amorphous multicomponent oxide with In, Ga and Zn cations in a mole ratio of 5:1:6, O atom (bonded to 1 In, 1 Ga and 2 Zn; 3.97 Å from the defect) at interstitial H (charge -1; as a hydroxyl; nearest metals Zn at 2.4 Å, Zn at 2.4 Å, Zn at 2.4 Å, Ga at 2.6 Å and In at 2.7 Å) by HSE06 on r²SCAN geometries (remark: such values missed their lab check; a learned potential made the glass; it may ionize in a larger cell; metals trap two of the electrons, and in HSE06 such forms are almost never as stable as charge +1; includes a lasting rearrangement of the glass) -> ¹⁷O quadrupolar coupling constant C_Q -2.81 MHz
(0001)-oriented α-Al₂O₃ with a hydroxylated surface, 15.3 bridge-bonded OH per nm², reaction O-Al(OiPr)2* + H2O → O-Al(OH)(OiPr)* + iPrOH (co-reactant's ligand exchange; following O-H* + Al(OiPr)3 → O-Al(OiPr)2* + iPrOH; the grafted Al is bonded to one O and two OH of the surface), 1.37 nm² supercell by transition-state theory on HSE06-D3(BJ)//r²SCAN+rVV10 (remark: r2SCAN+rVV10 missed its lab check on barriers; the products lie above the transition state) -> log10 of the gas-surface reaction rate in s⁻¹ per free site at a reactant gas pressure of 1 Torr and 100 °C 4.7, log10 of the gas-surface reaction rate in s⁻¹ per free site at a reactant gas pressure of 1 Torr and 200 °C 4.1, log10 of the gas-surface reaction rate in s⁻¹ per free site at a reactant gas pressure of 1 Torr and 300 °C 3.6, log10 of the gas-surface reaction rate in s⁻¹ per free site at a reactant gas pressure of 1 Torr and 400 °C 3.4, log k (base 10, s⁻¹) referenced to the adsorbed state, T = 100 °C 8.5, log k (base 10, s⁻¹) referenced to the adsorbed state, T = 200 °C 9.4
Ir (iridium) [Fm3̄m, no. 225], (111) cleavage through a layer of substitutional Cr on Ir sites, chromium sheet concentration 3.91/nm², equivalent to 1 in every 4 primitive planar cells, neutral supercell, split at an interlayer distance of 2.22 Å by r²SCAN (remark: r2SCAN probably overstates the clean faces' magnetism) -> tensile stress across the cleavage plane when rigidly opened by 0.25 Å 36.3 GPa, tensile stress across the cleavage plane when rigidly opened by 0.45 Å 42.4 GPa, tensile stress across the cleavage plane when rigidly opened by 0.65 Å 39.5 GPa, tensile stress across the cleavage plane when rigidly opened by 0.9 Å 31.7 GPa, tensile stress across the cleavage plane when rigidly opened by 1.4 Å 16.4 GPa, tensile stress across the cleavage plane when rigidly opened by 2.2 Å 4.72 GPa
amorphous multicomponent oxide with In, Ga and Zn cations in a mole ratio of 1:4:1, O atom (bonded to 3 Ga at 1.86 to 1.90 Å), pristine structure from quench run 8 by r²SCAN with semicore states (remark: such values missed their lab check; a learned potential made the glass) -> ¹⁷O quadrupolar coupling constant C_Q 4.83 MHz
HfN (hafnium nitride) [Fm3̄m, no. 225], vacancy-assisted Nb migration, replacing hafnium, with a hafnium-site vacancy as its partner by r²SCAN -> Bader charge of Nb in the lowest-energy configuration 1.45 e, magnetic moment of Nb in the lowest-energy state 0 μB, relaxation volume in the lowest-energy state -4.2 Å^3, d_min(Nb-N) in the lowest-energy configuration 2.27 Å
amorphous multicomponent oxide with In, Ga and Zn cations in a mole ratio of 2:1:3, O atom (bonded to 1 In, 1 Ga and 2 Zn; 3.01 Å from the defect) at interstitial H (charge +1; as a hydroxyl; nearest metals In at 2.4 Å, Zn at 2.4 Å, Zn at 2.5 Å, Zn at 2.6 Å and Zn at 2.7 Å) by HSE06 on r²SCAN geometries (remark: such values missed their lab check; a learned potential made the glass) -> ¹⁷O quadrupolar coupling constant C_Q 2.46 MHz
tetragonal germania, Sr substituting for Ge, growth conditions chosen to minimise the dopant's formation energy, chemical potentials of -6.12 eV (Sr) and -3.25 eV (Ge) referenced to the elements by r²SCAN with HSE06 band edges + a polaron self-interaction correction (remark: not converged with the cell's size; not checked against measurements) -> E_f(q = -1, EF = E_VBM) 9.26 eV
InGaZnO₄ (amorphous), Ga atom (with a share of the trapped electrons; neighbours O at 1.85, 1.88 and 1.95 Å; nearest metal Zn at 2.50 Å; 1.69 Å from the defect) at an O vacancy with one H 2.2 Å away (charge -1; as H on metal; the missing O was bonded to 1 Ga and 2 Zn; the metals nearest to the vacant site are Zn at 1.6 Å, Ga at 1.7 Å, Zn at 1.7 Å, Zn at 2.7 Å and Zn at 3.3 Å) by r²SCAN (remark: such values missed their lab check; a learned potential made the glass; it may ionize in a larger cell; metals trap two of the electrons, and in HSE06 such forms are almost never as stable as charge +1) -> ⁷¹Ga quadrupolar coupling constant C_Q -20.9 MHz, quadrupole asymmetry parameter η 0.59
(Sr, Ta) co-doped rutile TiO₂ with 1 Sr and 2 Ta on Ti sites in 16 formula units, energetically most favorable arrangement found, stress-free (P1), referred to the ideal rutile cell with a ≤ b by GGA-PBEsol (remark: not checked against measurements; the rutile cell can't hold a distortion that may lower it) -> unit-cell dimension a 4.657 Å, length of lattice vector b 4.661 Å, c-axis lattice constant 3.017 Å, unit-cell volume per formula unit (V/Z) 32.74 Å^3, maximum lattice angle deviation from 90° 0.8 °
clean Cu(100) + 7.9 Cl/nm², recoil ejection of Cu from the surface, 0 K, 1.01 nm² cell, Cu kicked outward along the normal, 8 Cu-Cu and 2 Cu-Cl bonds to the surface, 1.66 Å below the topmost atom by PBEsol on r²SCAN geometries (remark: the same calculation in r2SCAN missed its lab check on differences between elements' cohesive energies) -> frozen-geometry removal energy E_rem of neutral Cu 4.57 eV
a single Mn adatom on Rh(111) under 1.5% of biaxial tension by transition-state theory on RPBE with PBEsol's prefactor (remark: not checked against measurements) -> Γ_hop per path in the easiest direction at 25 °C 2e+10 s⁻¹, Γ_hop per path in the easiest direction at 100 °C 5.1e+10 s⁻¹
α-cristobalite SiO₂(101) with a single-silanol density of 4.9 nm⁻², loss peak (mostly the O-H stretch of weakly hydrogen-bonded OH bonded to Si) in the infrared difference spectrum (after less before, reacting groups only, field normal to the surface, 20 cm-1 line width) of the step O-HfBr3* + H2S → O-HfBr2(SH)* + HBr (earlier: HfBr4 binds at O-H and loses Br as HBr), 1.6 nm² surface cell by r²SCAN+rVV10 (remark: such values missed their lab check in r2SCAN+rVV10; the product may have lower forms) -> harmonic frequency ω 3627 cm-1
4H-SiC (P63mc) with S on 6.25% of the Si sites (3.0×10²¹ cm⁻³), periodic array of neutral dopants, site beside 4 C (quasi-cubic), at the undoped r2SCAN lattice, site symmetry m, no spin-orbit coupling by TASK on r²SCAN geometries (remark: not checked against measurements) -> computed mean position of the S p gap level above E_VBM 1.60 eV, computed minimum energy of the S p in-gap band above the VBM 0.72 eV, computed upper edge of the S p gap level relative to the VBM 2.03 eV, filling fraction of the gap level with S p character 100 %, share on S of the S p level in the gap 29 %
CH₃CHI on Ru(0001) with 1.9 preadsorbed MeCp ligands per nm², supercell area of 1.59 nm² by r²SCAN+rVV10//rev-vdW-DF2 (remark: the same calculation in rev-vdW-DF2 missed its lab check on clean surfaces; an adsorbed state may be short-lived; the clean surface's cell may differ in width) -> change in adsorbate binding energy from the clean surface (positive = weakened, negative = strengthened) 0.21 eV
amorphous multicomponent oxide with In, Ga and Zn cations in a mole ratio of 2:1:2, O atom (bonded to 3 In and 1 Zn; 2.91 Å from the defect) at interstitial H (charge +1; as a hydroxyl; nearest metals In at 2.6 Å, Zn at 2.7 Å, In at 2.7 Å, Ga at 2.7 Å and In at 3.0 Å) by r²SCAN (remark: not checked against measurements; a learned potential made the glass; without the cell's charged background, about 0.2 eV higher per unit of positive charge; with the core hole its sign may differ) -> initial-state O 1s core-level binding energy shift relative to the O average in the defect-free film -0.14 eV, initial-state chemical shift of the O 1s XPS binding energy from the same atom's defect-free value 0.01 eV
rutile TiO₂ supercell (16 formula units) with 1 In substituting for Ti and 1 Cl for O, minimum-energy configuration among those examined, no residual stress, sp. gr. Cm by r²SCAN+rVV10 (remark: not checked against measurements; the rutile cell can't hold a distortion that may lower it) -> average Ti–ligand bond length 1.944 Å, min. Ti bond length 1.785 Å, Ti-site ECoN 5.5, maximum Ti displacement from the ideal position 0.39 Å, average In–ligand bond length 2.135 Å, min. In bond length 2.120 Å
monoclinic zirconium dioxide [P2₁/c, no. 14], Al substituting for Zr adjacent to Cl substituting for O, charge 0, on the O site with 3 Zr at 2.05 to 2.16 Å, atom: Cl with 1 Al at 2.30 Å, 2 Zr at 2.50 to 2.53 Å and 7 O at 2.71 to 2.96 Å, part of the defect by HSE06 ΔSCF on r²SCAN geometries (remark: such values missed their lab check, which had only other elements) -> ΔEB(Cl 2p) relative to Cl_O (q = +1) -0.44 eV
Sn adatom on Au(100) by transition-state theory on r²SCAN+rVV10 (remark: this method missed its lab check on barriers) -> Γ_hop per path in the easiest direction at 25 °C 0.60 s⁻¹, Γ_hop per path in the easiest direction at 100 °C 200 s⁻¹, Γ_hop per path in the easiest direction at 250 °C 150000 s⁻¹, Γ_hop per path in the easiest direction at 400 °C 6.1e+06 s⁻¹
amorphous In-Ga-Zn oxide (In:Ga:Zn = 1:2:1), O atom (bonded to 3 In and 1 Zn; 3.31 Å from the defect) at an O vacancy holding one H (charge +1; as H on metal; the missing O was bonded to 1 In and 2 Zn; nearest metals Zn at 1.9 Å, In at 1.9 Å, Zn at 1.9 Å, Ga at 3.5 Å and Ga at 3.7 Å) by r²SCAN (remark: such values missed their lab check; a learned potential made the glass; includes a lasting rearrangement of the glass) -> ¹⁷O quadrupolar coupling constant C_Q 2.05 MHz, quadrupole asymmetry parameter η 0.72
Ir_Si in IrSi(011) (Si termination, depth 1.5 Å), axis convention b < a < c by RPBE on rescaled rev-vdW-DF2 geometries (remark: the same calculation in rev-vdW-DF2 missed its lab check on pure metals; a whole plane shifted sideways, so it may depend on the slab's size; reference state: a whole plane shifted sideways, so it may depend on the slab's size) -> E_seg (vs. equivalent site 4.5 Å deep, negative when this site is preferred) -0.47 eV
Mo-Al compound Mo₃Al [Pm3̄n, no. 223], unsupported Ø 0.44 nm nanowire with [110] axial orientation, made, 7 atoms/cell, cell formula Al₂Mo₅ by r²SCAN (remark: magnetic here, unlike the bulk, perhaps spuriously; functionals differ widely on its moments) -> computed band gap 0.21 eV [expt.: undoped Mo3Al (A15, Pm-3n): band gap = 0 eV (a metal, no gap)]
amorphous In-Ga mixed oxide with a molar In-to-Ga ratio of 1:5, Ga atom (bonded to 4 O; 3.57 Å from the defect) at an O vacancy holding one H (charge +1; as H on metal; the missing O was bonded to 3 Ga; nearest metals Ga at 1.8 Å, Ga at 1.9 Å, Ga at 2.2 Å, Ga at 3.6 Å and Ga at 3.8 Å) by HSE06 on r²SCAN geometries (remark: such values missed their lab check; a learned potential made the glass) -> ⁷¹Ga quadrupolar coupling constant C_Q 18.2 MHz
Sc in place of one Ni atom 0.7 Å below the Ni-terminated δ-Ni2Si(100) surface, axes b < a < c, Sc relaxes off the site by RPBE on rescaled rev-vdW-DF2 geometries (remark: the same calculation in rev-vdW-DF2 missed its lab check on pure metals; the clean slab may be magnetic; run without spin, though it may be magnetic) -> ΔE for host + Sc(s) → host with Sc replacing one Ni + Ni(s, ferromagnetic) -0.10 eV
initially bare Mo(110), then modified (added F: 7.2 per nm²), recoil ejection of MoF from the surface, kick along the outward normal to the group MoF as a whole with ligands that it shared with its neighbours, which has 10 Mo-Mo, 1 Mo-F and 2 F-Mo bonds to the surface and whose Mo lies 1.40 Å below the highest atom, 0.84 nm² cell at 0 K, one trajectory after a recoil of 9.206 eV by r²SCAN molecular dynamics -> atomic-sphere magnetic moment of the MoF group at t = 14.59 fs 0.00 μB, atomic-sphere magnetic moment of the MoF group at t = 30.01 fs 2.13 μB, atomic-sphere magnetic moment of the MoF group at t = 47.19 fs 2.94 μB, atomic-sphere magnetic moment of the MoF group at t = 65.82 fs 3.48 μB, atomic-sphere magnetic moment of the MoF group at t = 90.7 fs 3.78 μB, atomic-sphere magnetic moment of the MoF group at t = 120.12 fs 3.67 μB